Calculated properties

At the r²SCAN+rVV10 level, Ca2HfSe4 in Pbam shows a K/μ of 1.97, a longitudinal wave velocity of 4.17 km s⁻¹, a transverse wave speed c$_T$ of 2.30 km s⁻¹, an average sound speed v$_{avg}$ of 2.56 km s⁻¹, a T$_{Debye}$ of 259 K and a κ$_{ph}$,min of 0.56 W m-1 K-1.
According to r²SCAN, Cu$_3$Ag$_4$ in I4/mmm has a modulus of elasticity in shear of 33.0 GPa, a modulus of elasticity of 90.7 GPa, a transverse contraction ratio of 0.37, a mass per unit volume of 9.98 g/cc, a bulk modulus B of 120 GPa and an elastic anisotropy (universal index) of 2.5.
At the r²SCAN+U level, orthorhombic ilvaite (CaFe$_3$Si$_2$O$_8$(OH)) shows a ΔE$_f$ of -2.40 eV atom⁻¹.
At the r²SCAN level, NbWPd in P4/nmm shows a modulus of elasticity in shear of 85.6 GPa, a modulus of elasticity of 229 GPa, a transverse contraction ratio of 0.34, a mass per unit volume of 13.1 g/cc, a bulk modulus B of 233 GPa and an elastic anisotropy (universal index) of 0.14.
According to r²SCAN+rVV10, Pm2Br5 in P21/m has a hole effective mass along the b axis of 2.5 mₑ and a hole mass 2° off the c-axis of 48 mₑ.
According to r²SCAN+rVV10, Ba2PtAuN in P4/mmm has a d$_{NN}$(Pt–N) of 1.91 Å, a d$_{NN}$(Ba–N) of 2.85 Å and a d$_{NN}$(Ba–Au) of 3.44 Å.
At the r²SCAN level, the Mössbauer signal from 99Ru nuclei in Ba$_2$CoRuO$_6$ in I4/mmm shows an isomer shift (IS) at the Ru site relative to Ru metal of 0.07 mm/s, a Ru Mössbauer quadrupole coupling constant e²qQ of 0.54 mm/s, a principal component of the electric field gradient at the ruthenium site of 6.99 ×10²¹ V/m² and a quadrupole asymmetry parameter for ruthenium of 0.00.
According to r²SCAN, Ti$_3$WRh$_2$ in P4/mmm has an electronic DOS at the Fermi energy of 0.59 per eV per atom.
At the r²SCAN level, CoRh$_6$Pt in P4/mmm shows a plasma energy of 4.99 eV, a √⟨v_F²⟩ of 3.61 ×10⁵ m/s, a ρ$_{0λ}$ product of 7.93 ×10⁻¹⁶ Ω m², a minimum unscreened plasma frequency of 3.86 eV, a plasma frequency along the direction where it is highest of 5.46 eV and a resistivity scaling figure of merit ρλ for the best axis of 6.91 ×10⁻¹⁶ Ω m².
According to r²SCAN, ZrNiRhPd in Pmmm has a ratio of absorption cross-section to particle volume for a small sphere suspended in water at wavelengths of 400 to 700 nm of 6.8 μm²/μm³ and a ratio of absorption cross-section to particle volume for a small sphere suspended in water at wavelengths of 700 to 1350 nm of 3.3 μm²/μm³.
At the r²SCAN+U shifted to the HSE06 gap level, AlVAsO$_6$ in P4$_2$nm shows a direct-transition absorption onset at α = 1 × 10⁴ cm⁻¹ of 3.44 eV, a theoretical blueshift of the absorption onset from the bandgap of 0.42 eV, a direct-transition absorption onset at α = 10 × 10⁴ cm⁻¹ of 4.20 eV, a direct absorption coefficient at 589 nm of 0.00 per μm and a photovoltaic efficiency limit of a 0.5 μm film from direct optical transitions of 0.8 %.
According to r²SCAN, Sr$_2$MnN$_3$ in Cmce has a max. atomic-sphere spin moment m$_s$ of 1.27 Bohr magnetons and an energy by which the best altermagnetic configuration is favored over the best non-altermagnetic one of -4.5 meV per magnetic atom.
At the r²SCAN level, Zr$_2$Si in Pnma shows an electronic DOS at the Fermi energy of 0.73 per eV per atom.
At the r²SCAN level, TiNb$_2$AlB$_8$ in P6/mmm shows an intensity reflection coefficient at 450 nm of 49 %, an intensity reflection coefficient at 550 nm of 51 %, an intensity reflection coefficient at 633 nm of 58 % and an intensity reflection coefficient at 650 nm of 58 %.
At the r²SCAN level, NiCu$_2$ in Cmcm shows a ΔE$_f$ of 0.05 eV atom⁻¹.
According to r²SCAN+rVV10, SnS in Cmc2$_1$ has an elastic constant C$_{11}$ of 81.9 GPa, an elastic constant C$_{12}$ of 17.0 GPa, an elastic constant C$_{13}$ of 33.5 GPa, an elastic constant C$_{22}$ of 52.5 GPa, an elastic constant C$_{23}$ of 9.6 GPa and an elastic constant C$_{33}$ of 37.4 GPa.